Within ωB97X-D3(BJ), gaseous MoCl5(OSiMe3) (name: pentachloro(trimethylsiloxo)molybdenum) is found to have a maximum bond angle θ(Cl-Mo-O) of 171 degrees.